r2SCAN run on Gd- and Nb-codoped o-HfO2 (Pca2₁), Gd at 6.25% and Nb at 6.25% of the cation sublattice, no applied stress, Hf28Gd2Nb2O64 quasirandom supercell (one configuration), homogeneous reversal via polar-spacer layer interchange (remark: the same calculation in r2SCAN+rVV10 missed its lab check; another path to the same state is lower; real films switch at far lower fields) finished: Ec,int from the path's maximum slope, forward direction = 13.2 MV/cm, theoretical intrinsic coercivity from the steepest slope of the polarization-reversal path, backward = 14.7 MV/cm
LDA run on Gd- and Ta-codoped o-Hf0.5Zr0.5O2 (Pca2₁), Gd at 12.5% and Ta at 12.5% of the cation sublattice, zero pressure, single Hf12Zr12Gd4Ta4O64 SQS realization, uniform (no nucleation or domain walls) switching via Pbcm with through-plane O displacement past the cations (remark: the same calculation in r2SCAN+rVV10 missed its lab check; real films switch at far lower fields) finished: Ec,int from the path's maximum slope, forward direction = 16.2 MV/cm, theoretical intrinsic coercivity from the steepest slope of the polarization-reversal path, backward = 17.3 MV/cm
r2SCAN+rVV10 run on polar Pca2₁ phase of Hf0.5Zr0.5O2 with 3.12 cat.% Mg and compensating vacancies on 1.56% of O sites, film orientation (111), biaxial strain +3%, one Zr16Hf15MgO63 SQS, switching path: uniform, via Pbcm, oxygen through the cation planes (remark: this method missed its lab check; real films switch at far lower fields) finished: Ec,int from the path's maximum slope, forward direction = 17.1 MV/cm, theoretical intrinsic coercivity from the steepest slope of the polarization-reversal path, backward = 16.4 MV/cm
LDA run on polar o-phase of HfO2 (Pca2₁), (101) orientation, 0% biaxial strain, uniform P reversal, SA pathway (O across the cation planes) via Pbcm (remark: the same calculation in r2SCAN+rVV10 missed its lab check; real films switch at far lower fields) finished: Ec,int from the path's maximum slope, forward direction = 18.6 MV/cm, theoretical intrinsic coercivity from the steepest slope of the polarization-reversal path, backward = 18.6 MV/cm
r2SCAN+rVV10 run on polar orthorhombic HfO2 (space group 29) with a cation-site Ce fraction of 3.12%, zero external stress, single Hf31CeO64 SQS cell, concerted ferroelectric switching via tetragonal geometry (remark: this method missed its lab check; real films switch at far lower fields) finished: Ec,int from the path's maximum slope, forward direction = 18.0 MV/cm, theoretical intrinsic coercivity from the steepest slope of the polarization-reversal path, backward = 18.3 MV/cm
r2SCAN run on polar orthorhombic (space group No. 29) HfO2 with Sn on 6.25% of cation sites and uncompensated V_O on 3.12% of the O sublattice, zero pressure, single Hf30Sn2O62 SQS realization, uniform (no nucleation or domain walls) switching via Pbcm with through-plane O displacement past the cations (remark: the same calculation in r2SCAN+rVV10 missed its lab check; real films switch at far lower fields) finished: Ec,int from the path's maximum slope, forward direction = 16.7 MV/cm, theoretical intrinsic coercivity from the steepest slope of the polarization-reversal path, backward = 16.8 MV/cm
r2SCAN run on wurtzite AlN with Gd on 4.17% of the cation sites, stress-free, one quasi-random Al46Gd2N48 cell, uniform polarization reversal through the layered hexagonal structure (remark: the same calculation in r2SCAN+rVV10 missed its lab check; real films switch at far lower fields) finished: Ec,int from the path's maximum slope, forward direction = 31.8 MV/cm, theoretical intrinsic coercivity from the steepest slope of the polarization-reversal path, backward = 31.8 MV/cm
LDA run on polar Pca2₁ phase of ZrO2 with 3.12 cat.% Mg and compensating vacancies on 1.56% of O sites, film orientation (111), biaxial strain +2%, one Zr31MgO63 SQS, switching path: uniform, via Pbcm, oxygen through the cation planes (remark: the same calculation in r2SCAN+rVV10 missed its lab check; real films switch at far lower fields) finished: Ec,int from the path's maximum slope, forward direction = 16.7 MV/cm, theoretical intrinsic coercivity from the steepest slope of the polarization-reversal path, backward = 15.1 MV/cm
LDA run on polar o-phase of ZrO2 (Pca2₁), (111) orientation, -2% biaxial strain, uniform P reversal, SA pathway (O across the cation planes) via Pbcm (remark: the same calculation in r2SCAN+rVV10 missed its lab check; real films switch at far lower fields) finished: Ec,int from the path's maximum slope, forward direction = 13.4 MV/cm, theoretical intrinsic coercivity from the steepest slope of the polarization-reversal path, backward = 13.4 MV/cm
PBEsol run on Al- and Ta-codoped o-ZrO2 (Pca2₁), Al at 12.5% and Ta at 12.5% of the cation sublattice, no applied stress, Zr24Al4Ta4O64 quasirandom supercell (one configuration), homogeneous reversal via polar-spacer layer interchange (remark: the same calculation in r2SCAN+rVV10 missed its lab check; real films switch at far lower fields) finished: Ec,int from the path's maximum slope, forward direction = 5.8 MV/cm, theoretical intrinsic coercivity from the steepest slope of the polarization-reversal path, backward = 5.7 MV/cm
LDA run on polar orthorhombic (Pca21) ZrO2 with Si on 6.25% of the cation sites, with the dopants filling adjacent cation planes in turn, normal to the polar phase's b axis, stress-free, Zr30Si2O64 cell, uniform polarization reversal with oxygen crossing the cation planes, through Pbcm (remark: the same calculation in r2SCAN+rVV10 missed its lab check; real films switch at far lower fields) finished: Ec,int from the path's maximum slope, forward direction = 20.5 MV/cm, theoretical intrinsic coercivity from the steepest slope of the polarization-reversal path, backward = 20.6 MV/cm
PBEsol run on La- and Ta-codoped o-Hf0.5Zr0.5O2 (Pca2₁), La at 6.25% and Ta at 6.25% of the cation sublattice, no applied stress, Hf14Zr14La2Ta2O64 quasirandom supercell (one configuration), homogeneous reversal via polar-spacer layer interchange (remark: the same calculation in r2SCAN+rVV10 missed its lab check; another path to the same state is lower; real films switch at far lower fields) finished: Ec,int from the path's maximum slope, forward direction = 11.5 MV/cm, theoretical intrinsic coercivity from the steepest slope of the polarization-reversal path, backward = 10.9 MV/cm
PBEsol run on polar Pca2₁ phase of Hf0.5Zr0.5O2 with 6.25 cat.% Al and compensating vacancies on 1.56% of O sites, (001)-oriented film at -3% epitaxial strain, biaxial, one Hf15Zr15Al2O63 special quasirandom structure, uniform switching through the t-phase (remark: the same calculation in r2SCAN+rVV10 missed its lab check; real films switch at far lower fields) finished: Ec,int from the path's maximum slope, forward direction = 10.7 MV/cm, theoretical intrinsic coercivity from the steepest slope of the polarization-reversal path, backward = 9.5 MV/cm
LDA run on polar orthorhombic (Pca21) ZrO2 with Ni on 6.25% of the cation sites and compensating vacancies on 3.12% of the O sites, stress-free, one quasi-random Zr30Ni2O62 cell, uniform polarization reversal through the tetragonal structure (remark: the same calculation in r2SCAN+rVV10 missed its lab check; real films switch at far lower fields) finished: Ec,int from the path's maximum slope, forward direction = 8.1 MV/cm, theoretical intrinsic coercivity from the steepest slope of the polarization-reversal path, backward = 6.5 MV/cm
r2SCAN+rVV10 run on polar Pca2₁ phase of Hf0.5Zr0.5O2 with 3.12 cat.% Ca and compensating vacancies on 1.56% of O sites, (001)-oriented film at +2% epitaxial strain, biaxial, one Zr16Hf15CaO63 special quasirandom structure, uniform switching through the t-phase (remark: this method missed its lab check; the tetragonal structure is no minimum here, so the path may pass by others; real films switch at far lower fields) finished: Ec,int from the path's maximum slope, forward direction = 10.0 MV/cm, theoretical intrinsic coercivity from the steepest slope of the polarization-reversal path, backward = 8.2 MV/cm
r2SCAN+rVV10 run on polar Pca2₁ phase of ZrO2 with 6.25 cat.% Y and compensating vacancies on 1.56% of O sites, (001)-oriented film at -2% epitaxial strain, biaxial, one Zr30Y2O63 special quasirandom structure, uniform switching through the t-phase (remark: this method missed its lab check; real films switch at far lower fields) finished: Ec,int from the path's maximum slope, forward direction = 7.6 MV/cm, theoretical intrinsic coercivity from the steepest slope of the polarization-reversal path, backward = 7.0 MV/cm